{"formula": "4H-silicon carbide", "sg": "P63mc, No. 186", "case": "V_{C}-mediated O_{C} diffusion, path: the lowest for long-range travel within one plane, charge 0", "xc": "DFT (r2SCAN)", "remark": "a rival form or path lies close; not checked against measurements", "E_m(ΔV/V_0 = -1.5%, hydrostatic strain) [eV]": 3.302, "E_m(ΔV/V_0 = +1.5%, hydrostatic strain) [eV]": 3.208, "activation energy for migration under -2% biaxial strain in the (001) plane [eV]": 3.459, "activation energy for migration under +2% biaxial strain in the (001) plane [eV]": 2.993, "minimum hopping barrier among orientations at ε = -1% under uniaxial stress σ ∥ [100] [eV]": 3.395, "minimum hopping barrier among orientations at ε = +1% under uniaxial stress σ ∥ [100] [eV]": 3.205}
{"formula": "aluminum nitride (AlN)", "case": "Ga_{i} migration, path: the lowest for long-range travel within one plane, charge +3", "xc": "DFT (r2SCAN)", "remark": "a rival form or path lies close; not checked against measurements", "E_m(ΔV/V_0 = -1.5%, hydrostatic strain) [eV]": 1.548, "E_m(ΔV/V_0 = +1.5%, hydrostatic strain) [eV]": 1.330, "activation energy for migration under +2% biaxial strain in the (001) plane [eV]": 1.339, "minimum hopping barrier among orientations at ε = -1% under uniaxial stress σ ∥ [100] [eV]": 1.432, "minimum hopping barrier among orientations at ε = +1% under uniaxial stress σ ∥ [100] [eV]": 1.409}
{"formula": "monoclinic HfO2", "sg": "P21/c", "case": "Cu migration by the interstitial mechanism, path: the lowest for long-range travel within one plane, charge +1", "xc": "DFT (r2SCAN)", "remark": "not checked against measurements", "E_m(ΔV/V_0 = -1.5%, hydrostatic strain) [eV]": 1.989, "E_m(ΔV/V_0 = +1.5%, hydrostatic strain) [eV]": 1.733, "activation energy for migration under -2% biaxial strain in the (001) plane [eV]": 2.099, "activation energy for migration under +2% biaxial strain in the (001) plane [eV]": 1.627, "migration barrier E_m, uniaxially stressed along [100] to -1% strain [eV]": 1.898, "migration barrier E_m, uniaxially stressed along [100] to +1% strain [eV]": 1.825}
{"formula": "beta-Ga2O3", "sg": "C2/m", "case": "Hf migration by the vacancy mechanism, path: the lowest for long-range travel along one line, on Ga's site, paired with a vacancy of Ga, charge -2", "xc": "DFT (r2SCAN)", "remark": "depends on the cell's size; not checked against measurements", "E_m(ΔV/V_0 = -1.5%, hydrostatic strain) [eV]": 2.493, "E_m(ΔV/V_0 = +1.5%, hydrostatic strain) [eV]": 2.445, "activation energy for migration under -2% biaxial strain in the (001) plane [eV]": 2.174, "activation energy for migration under +2% biaxial strain in the (001) plane [eV]": 2.677, "migration barrier E_m, uniaxially stressed along [100] to -1% strain [eV]": 2.365, "migration barrier E_m, uniaxially stressed along [100] to +1% strain [eV]": 2.577}